DFT results

| Crystal | Space group | Case | Functional | Remark | Result |
|---|---|---|---|---|---|
| gallium nitride | - | Li-Mn pair (Li(Ga)–Mn(Ga)), charge-state-specific ground-state geometry | DD-r2SCAN | not checked against measurements | lowest principal value of the force dipole tensor at defect charge q = 0 (positive when it dilates the crystal) -2.8 eV; median of the three elastic dipole tensor eigenvalues for the defect with charge 0 (positive when the crystal tends to expand) -1.0 eV; largest principal value of the elastic dipole tensor in charge state 0 (positive for lattice expansion) 0.3 eV |
| zirconium silicate | I4_1/amd | P-vacancy pair (P(Si)–V(Zr)), charge 0, spin 1/2, about C1 symmetry, nucleus: P with 4 O at 1.50 to 1.57 Å, part of the defect, 3.28 Å from the atom with the most spin | DD-PBE0 on HSE06 geometries | this charge is never the stable one; the isotropic part lacks core polarization | isotropic hfcc a(³¹P) -0.80 MHz; b(³¹P) (A∥ = a + 2b) 0.74 MHz |
| a Ga dangling bond (backed by two As and one O) near the interface of Al2O3 on Ga-terminated GaAs(001) | - | 0.8 Å into the GaAs from interface 1, the upper cation-terminated (001) face of GaAs against Al2O3, total charge 0, reaction: among the atoms of Ga• + HF, a step that breaks As-Ga, Al-O and F-H and forms Al-F | HISS | one path at one site in one model; an end point may not be fully relaxed; not checked against measurements | EIS − E(DB⁰) − E(HF, gas) 0.07 eV; ΔEFS vs. DB⁰ + HF(g) -1.03 eV |
| reaction Ru(CH2CHCHCH2)(PhEt)* → Ru(PhEt)* + CH2CHCHCH2* on Ru(0001) precovered with 7.5 H per nm² | - | 1.59 nm² cell, PhEt: ethylbenzene | rev-vdW-DF2 | this method missed its lab check on clean surfaces' barriers; a bond is so stretched that an adsorbate may be little more than its pieces; the barrier may be far too high, as the path may not begin at the reactant's lowest pose; DFT didn't follow the whole path | activation energy (Ea) relative to the adsorbed reactant state 1.11 eV |
| clean (11-20) surface of AlN | - | neutral Sc atom on Al's site, A_cell = 1.07 nm² | r2SCAN+rVV10 | charges from the smooth valence density | Bader charge of the Sc atom (in the top atomic layer) 1.87 e; Bader charge of the Sc atom (in the second atomic layer) 1.87 e; Bader charge of the Sc atom (in the third atomic layer) 1.87 e; Bader charge of the Sc atom (in the fourth atomic layer) 1.87 e; Bader charge of the Sc atom (in the fifth atomic layer) 1.87 e |
| amorphous InGaZnO4 generated with a cooling rate of 3 K/ps | - | O atom (neighbours Zn at 2.13 Å (which has 4 O), In at 2.16 Å (5 O), In at 2.16 Å (4 O), In at 2.28 Å (5 O); 2.83 Å from the defect) at an O vacancy (charge +2; the missing O was bonded to 3 In; nearest metals In at 2.2 Å, In at 2.3 Å, In at 2.4 Å, Zn at 2.8 Å and Ga at 3.4 Å), 1 eV line broadening, absolute energy scale set by the measured peak of ZnO | r2SCAN with a full core hole | not checked against measurements; a learned potential made the glass; includes a lasting rearrangement of the glass | σ_peak (O K-edge absorption, 1st of 2 peaks) 1.11 Mb; maximum cross-section σ_max of O K-edge absorption peak 2 of 2 0.92 Mb |
| In-Ga-Zn oxide (amorphous, 1:3:2 metal atomic ratio) | - | Ga atom (bonded to 4 O; 3.62 Å from the defect) at an O vacancy holding one H (charge +1; as H on metal; the missing O was bonded to 2 Ga and 2 Zn; nearest metals Zn at 1.7 Å, Ga at 1.9 Å, Ga at 2.3 Å, Zn at 2.4 Å and Ga at 3.4 Å) | LAK on r2SCAN geometries | such values missed their lab check; a learned potential made the glass | ⁷¹Ga C_Q 7.7 MHz |
| Ni(CO)* dissociation to Ni* + CO* on the Si-terminated (111) surface of NiSi2 with a precoverage of 10.4 Si per nm² | - | slab cell with a surface area of 1.15 nm² | rev-vdW-DF2 | this method missed its lab check on clean surfaces' barriers; the surface itself rearranges | activation energy (Ea) relative to the adsorbed reactant state 1.37 eV; reverse reaction barrier with respect to separately adsorbed products 0.14 eV |
| In-Ga-Zn oxide (amorphous, 2:1:1 metal atomic ratio) | - | O atom (bonded to 3 In and 1 Ga; 2.64 Å from the defect) at an O vacancy (charge 0; the missing O was bonded to 1 In, 2 Ga and 1 Zn; nearest metals Ga at 1.6 Å, Ga at 1.6 Å, In at 2.2 Å, Zn at 2.4 Å and In at 3.7 Å) | HSE06 on r2SCAN geometries | such values missed their lab check; a learned potential made the glass | ¹⁷O NMR quadrupolar coupling parameter C_Q -2.11 MHz |
| uncovered (111) face of rhodium | - | band of the Si-H stretch of SiH bonded to three Rh (one mode per cell) at the reacting site after the step SiH2Cl* → SiH2* + Cl* (earlier: SiH2Cl2 dissociates at its bond to Cl), 1.0 nm² per periodic cell | r2SCAN+rVV10 | the product may have lower forms | bond length averaged over the stretching bonds 1.491 Å; bond-parallel Cartesian force constant k∥ between the two bonded atoms 16.5 eV/Å² |
| Ge4Se3S | P-1 | Sn on S's site, an ordered alloy | r2SCAN+rVV10 with HSE06 band edges | a further charge may be stable; a lower state may be missing | minimum stable charge state -2 e |
| amorphous In-Zn mixed oxide with a molar In-to-Zn ratio of 2:1 | - | O atom (bonded to 3 In and 1 Zn at 2.07 to 2.37 Å), quenched structure 8, no defects | r2SCAN meta-GGA | such values missed their lab check; a learned potential made the glass | ¹⁷O NMR quadrupolar coupling parameter C_Q -2.65 MHz; electric field gradient asymmetry parameter 0.41 |